Computed values

Crystal	System	Functional	Remark	Shortest Co-Si distance from the antisite atom [Å]	Shortest Co-Co distance from the antisite atom [Å]	Bader charge of the Co antisite atom [e]	Hirshfeld magnetic moment of the Co antisite atom [μB]	Voronoi volume of the Co antisite atom [Å³]
Co substituting for Si at the coincidence interface of Si-terminated CoSi2(111) with two sheets of graphene	most stable site, one antisite atom per 1.10 nm², matched at 3:7 surface cells, rotated by 10.9°, graphene strained by 0.1% and 0.1%	r²SCAN+rVV10	an idealized interface, with no sites tried inside the graphene	2.38	2.56	-0.18	0.00	10.7